[r2SCAN+rVV10] single Ti atom on a free-standing 1H-MoS2 sheet one layer thick, with one S vacancy on its upper face, stretched 6% biaxially, saddle-point geometry for through-sheet diffusion: out-of-plane position relative to the sheet center plane = 1.09 angstrom, Bader charge on the Ti atom = 1.40 e, Hirshfeld moment on Ti = 0.37 μB, N↑ − N↓ = 2 μB, closest Ti–S distance = 2.32 angstrom, closest Ti–Mo distance = 2.43 angstrom
[r2SCAN+rVV10] one tantalum atom on an unsupported 1H-phase MoSe2 monolayer with one selenium vacancy on the upper side, at its adsorption site for approach from above (remark: this method missed its lab check): out-of-plane position relative to the sheet center plane = 1.84 angstrom
[rev-vdW-DF2] one Cr atom on free-standing monolayer 1H-TaS2 with O in place of one S of the upper face, where it lands from below (remark: the same calculation in r2SCAN+rVV10 missed its lab check): out-of-plane position relative to the sheet center plane = -2.12 angstrom
[r2SCAN+rVV10] one magnesium atom on an unsupported 1H-phase MoTe2 monolayer with one tellurium vacancy on the upper side, at its adsorption site for approach from above (remark: this method missed its lab check): out-of-plane position relative to the sheet center plane = 1.90 angstrom
[r2SCAN+rVV10] one aluminum atom on an unsupported 1H-phase WS2 monolayer with one sulfur vacancy on the upper side, adsorption minimum, atom coming from beneath the sheet (remark: this method missed its lab check): out-of-plane position relative to the sheet center plane = -3.34 angstrom
[r2SCAN+rVV10] one Pd atom on free-standing monolayer 1H-MoS2 with two neighbouring S vacancies in the upper face, where it lands from below (remark: this method missed its lab check): out-of-plane position relative to the sheet center plane = -2.82 angstrom
[r2SCAN+rVV10] one W atom on free-standing monolayer 1H-MoS2 with one S vacancy in the upper face, at 6% biaxial tension, where it lands from above (remark: this method missed its lab check): out-of-plane position relative to the sheet center plane = 1.01 angstrom
[r2SCAN+rVV10] one bismuth atom on an unsupported 1H-phase MoS2 monolayer with one sulfur vacancy on the upper side, at its adsorption site for approach from above (remark: this method missed its lab check): out-of-plane position relative to the sheet center plane = 2.18 angstrom
[r2SCAN+rVV10] Mn adatom on free-standing 1L 1H-WS2 with a V_W + 3V_S defect complex of adjacent sites, cut from the upper face, at its adsorption site for approach from above (remark: this method missed its lab check): out-of-plane position relative to the sheet center plane = -0.26 angstrom
[r2SCAN+rVV10] lone tungsten adatom on suspended monolayer 1H-WS2 with one oxygen dopant replacing an S atom of the upper face, at its most stable site (remark: a lower state that displaces an atom of the sheet isn't counted): out-of-plane position relative to the sheet center plane = -1.58 angstrom, Bader charge on the W atom = 1.09 e, Hirshfeld moment on W = 0.00 μB, N↑ − N↓ = 0 μB, closest W-W contact = 2.25 angstrom, closest W–S distance = 2.27 angstrom
[r2SCAN+rVV10] GaSe monolayer, free-standing, with one top-side Se point vacancy and one In atom, adsorption minimum, atom coming from beneath the sheet (remark: this method missed its lab check): out-of-plane position relative to the sheet center plane = -4.58 angstrom
[rev-vdW-DF2] one zirconium atom on an unsupported 1H-phase TaS2 monolayer with one sulfur vacancy on the upper side, at its adsorption site for approach from above (remark: the same calculation in r2SCAN+rVV10 missed its lab check): out-of-plane position relative to the sheet center plane = 2.23 angstrom
[r2SCAN+rVV10] one In atom on free-standing monolayer 1H-MoS2 with one S vacancy in the upper face, at 4% biaxial tension, at the transition state for passing through: out-of-plane position relative to the sheet center plane = -2.24 angstrom, Bader charge on the In atom = 0.77 e, Hirshfeld moment on In = 0.15 μB, N↑ − N↓ = 1 μB, closest In–S distance = 2.41 angstrom, closest In–Mo distance = 2.69 angstrom
[r2SCAN+rVV10] Mg adatom on a free-standing 1T-HfS2 monolayer containing a single top-layer S vacancy, adsorption minimum, atom coming from beneath the sheet (remark: this method missed its lab check): out-of-plane position relative to the sheet center plane = -2.50 angstrom
[r2SCAN+rVV10] one Cr atom on free-standing monolayer 1H-MoS2 with a vacancy of one Mo and three of its S neighbours (cut from the upper face), at the transition state for passing through: out-of-plane position relative to the sheet center plane = -0.19 angstrom, Bader charge on the Cr atom = 0.97 e, Hirshfeld moment on Cr = 2.83 μB, N↑ − N↓ = 2 μB, closest Cr–S distance = 2.25 angstrom, closest Cr–Mo distance = 2.95 angstrom
[r2SCAN+rVV10] GaS monolayer, free-standing, with one top-side S point vacancy and one Nb atom, at its adsorption site for approach from above (remark: this method missed its lab check; the atom pulls one of the sheet's from its place): out-of-plane position relative to the sheet center plane = 2.85 angstrom